First-principles data

We ran WC on the Ba_Rb defect in CsRbBr2F2 [I4mm] (1 in 5) and found that its net spin moment of the cell is 1 μB and its largest spin moment on one atom is 0.324 μB.
When the Ag_Pb defect (site 1 of 2) in Pb2VO2F5 [P-1] (1 in 8) is calculated with LDA+U, the net spin moment of the cell is 1 μB and the largest spin moment on one atom is 0.456 μB.
We ran WC on the Ga_Ti defect in Ba2ZrTiO6 [Fm-3m] (1 in 4) (remark: doubtful) and found that its net spin moment of the cell is 0.003 μB and its largest spin moment on one atom is 0.000 μB.
We ran r2SCAN+D3(BJ) on the V_Al^{0} defect (next to 4 P) in Al3B2P3As2 [R3m] (70-atom cell) (remark: doubtful) and found that its net spin moment of the cell is 0.500 μB and its largest spin moment on one atom is 0.080 μB.
When Ni substituting for In in wolframite InTaO4 [P2/c] (1 in 4) is calculated with DFT (PBEsol), the net spin moment of the cell is 1 μB and the largest spin moment on one atom is 0.768 μB.
When the Se_I defect in Ba2AgO6I [R-3] (1 in 4) is calculated with r2SCAN+D3(BJ) (remark: doubtful), the net spin moment of the cell is 0.259 μB and the largest spin moment on one atom is 0.078 μB.
When the V_S^{0} defect (site 4 of 4) in Cu4MnSi2S7 [P1] (28-atom cell) is calculated with r2SCAN+rVV10, the net spin moment of the cell is 10 μB and the largest spin moment on one atom is 4.373 μB.
When the Nb_Si defect in stannite Cu2ZnSiTe4 [I-42m] (1 in 4) is calculated with r2SCAN+D3(BJ)-ATM, the net spin moment of the cell is 1 μB and the largest spin moment on one atom is 0.864 μB.
When Sb substituting for Se (next to 3 W) in WMoS2Se2 [P3m1] (12.5% Sb) is calculated with r2SCAN+D3(BJ) (remark: doubtful: the moment doesn't fit the electron count, so bands are partly filled on this k-mesh), the net spin moment of the cell is 0.875 μB and the largest spin moment on one atom is 0.101 μB.
When the Cr_Pt defect in platinum pernitride (PtN2) [Pa-3] (1 in 8) is calculated with r2SCAN meta-GGA (remark: doubtful: the moment doesn't fit the electron count, so bands are partly filled on this k-mesh), the net spin moment of the cell is 3.005 μB and the largest spin moment on one atom is 2.935 μB.
We ran HSE12s on the V_Cr^{0} defect in Ti2CrN3 [P-3m1] (48-atom cell) and found that its net spin moment of the cell is 15.23 μB and its largest spin moment on one atom is 2.583 μB.
When vanadium replacing zinc in ilmenite-type zinc metatitanate [R-3] (25% V) is calculated with r2SCAN meta-GGA, the net spin moment of the cell is 3 μB and the largest spin moment on one atom is 2.086 μB.
We ran BEEF-vdW on Si substituting for Al in MnCu2Al Heusler alloy [Fm-3m] (25% Si) and found that its net spin moment of the cell is 14.48 μB and its largest spin moment on one atom is 3.586 μB.
When the Ga_Fe defect in Ba3CaFe2O9 [P-3m1] (1 in 6) is calculated with r2SCAN+rVV10, the net spin moment of the cell is 1 μB and the largest spin moment on one atom is 2.359 μB.
We ran r2SCAN+rVV10 on the V_O^{0} defect (3-fold site) in SrFeO2Cl [C2/m] (30-atom cell) (remark: not the ground state) and found that its net spin moment of the cell is 28 μB and its largest spin moment on one atom is 3.888 μB.
When the As_O defect (1-fold site) in tetragonal perovskite lead titanate (1 in 18) is calculated with DFT-LDA, the net spin moment of the cell is 0.942 μB and the largest spin moment on one atom is 0.531 μB.
We ran r2SCAN meta-GGA on Cd substituting for Na in NaNbO3 [R3c] (1 in 8) (remark: doubtful) and found that its net spin moment of the cell is 0.331 μB and its largest spin moment on one atom is 0.043 μB.
We ran LDA+U on the Cu_Mg defect (site 1 of 3) in Mg3Ga2SnO8 [Cm] (1 in 6) and found that its net spin moment of the cell is 1 μB and its largest spin moment on one atom is 0.758 μB.
We ran r2SCAN+rVV10 on the Bi_Cd defect in AgCuCdSiSe4 [I-4] (1 in 4) (remark: doubtful) and found that its net spin moment of the cell is 0.185 μB and its largest spin moment on one atom is 0.051 μB.
We ran HSE06 hybrid DFT on the V_Ru^{0} defect in RuFeTe4 [P2/m] (24-atom cell) (remark: doubtful) and found that its net spin moment of the cell is 0.250 μB and its largest spin moment on one atom is 0.104 μB.
We ran HISS on the Fe_Au defect in NbAu2 [P6/mmm] (1 in 18) (remark: doubtful) and found that its net spin moment of the cell is 1.533 μB.
We ran DFT-LDA on the B_C defect in LaCO [C2/m] (1 in 8) and found that its net spin moment of the cell is 1 μB and its largest spin moment on one atom is 0.508 μB.
We ran DSH on the V_Sn^{0} defect in SnGe3Si2N8 [R-3m] (56-atom cell) and found that its net spin moment of the cell is 4 μB and its largest spin moment on one atom is 0.487 μB.
When the V_Cd^{0} defect in MgCdHgTe3 [P-4m2] (24-atom cell) is calculated with DFT (PBEsol) (remark: doubtful), the net spin moment of the cell is 0.272 μB and the largest spin moment on one atom is 0.047 μB.